1. tetragonal In₂CdGeN₄ in I4̄2m, No. 121, neutral cadmium vacancy, 32-atom cell, from the pure elements: GGA-PBEsol formation energy 3.61 eV
2. (110) orthorhombic SnZrS₄ surface in Imma, No. 74, 7.7 Å film: optB88-vdW ionization energy 6.15 eV
3. orthorhombic CrTi₂CN₂ in Immm, No. 71: optB88-vdW density of states within about 0.2 eV of the Fermi level 0.347 states/eV per atom, spin polarisation near the Fermi level 0.64 %, largest spin moment on one atom 2.073 μB
4. tetragonal zinc cyanamide in I4̄2d, No. 122, mercury at the zinc position, 1 in 12: AM05 (remark: doubtful: it includes the strain energy of another functional's geometry) substitution energy 2.20 eV
5. tetragonal Ir₂Ti₂La in I4/mmm, No. 139, neutral lanthanum vacancy, 25-atom cell: r²SCAN mean outward shift of the defect site's first shell of neighbours -0.004 Å, largest shift of a host atom 0.084 Å
6. chalcopyrite Ga₀.₅Al₀.₅As: WC calculated smallest direct gap 1.131 eV
7. (110) monoclinic AgPt₂B surface in P2₁/m, No. 11, 12.5 Å film: r²SCAN surface energy 1.44 J/m2
8. monoclinic Al₃Sc₄N₇ in Cm, No. 8, neutral scandium vacancy (site 1 of 4), 42-atom cell: vdW-DF-cx (remark: doubtful: the moment doesn't fit the electron count, so bands are partly filled on this k-mesh) calculated widest gap near the Fermi level 0.975 eV, calculated gap between filled and empty levels 0.000 eV
9. orthorhombic AlZn₂PdPt₂Ti₃ in Amm2, No. 38: LDA density of states within about 0.4 eV of the Fermi level 0.675 states/eV per atom
10. monoclinic Sn₂CuCoAgNi₃ in Pm, No. 6: GGA-PBEsol lattice constant a 4.713 Å, lattice constant b 4.286 Å, lattice constant c 5.342 Å, density 9.908 g/cm³, mean distance to the nearest neighbour 2.581 Å, mean distance from Cu to its 12 nearest neighbours 2.660 Å
11. Fe3Sn in P63/mmc, (10-10) surface, 9.3 Å film: r²SCAN density of states within about 0.2 eV of the Fermi level 0.563 states/eV per atom, spin polarisation near the Fermi level -32.08 %, largest spin moment on one atom 2.782 μB
12. D019 WIr3 in P63/mmc: MS1 density of states within about 0.4 eV of the Fermi level 0.531 states/eV per atom
13. Cd3Hg2SeTe4 in R3m, (11-20) surface, 6.8 Å film: PET-OMAD-S (machine-learned potential) surface energy 0.24 J/m2
14. orthorhombic ditellurium bromide in Pnma, No. 62, chlorine at the bromine position (site 2 of 2), 1 in 16: HSE06+D3(BJ) substitution energy -0.06 eV
15. trigonal GaHgTeI in P3m1, No. 156: HSE06+D3 lattice constant a 4.149 Å, lattice constant c 9.122 Å, density 6.409 g/cm³, mean distance to the nearest neighbour 2.670 Å, mean spacing of the layers 9.122 Å
16. orthorhombic Al₂Sr₂O₅ in Ima2, No. 46: SevenNet-0 (machine-learned potential) volume 12.8 Å³/atom